First-principles data

compound, symmetry, functional, net magnetization [μ_B/atom], experiment
La3Ru, #62, r²SCAN, 0.00, -
KCa2CuO2Cl3, #51, r²SCAN, 0.00, -
spinel CuCr2Se4, -, r²SCAN, 0.75, saturation moment per atom = 0.706 μB (normal spinel)
kotoite-type Co3(BO3)2, -, r²SCAN+U+rVV10, 0.00, -
CuFe2O2Cl4, P42/m, r²SCAN+rVV10, 0.00, -
Cs4CdSb2Cl12, #166, r²SCAN+rVV10, 0.00, -
Cu2CdGeTe4, I-42m, r²SCAN+rVV10, 0.00, -
K2BeF4, #227, r²SCAN+rVV10, 0.00, -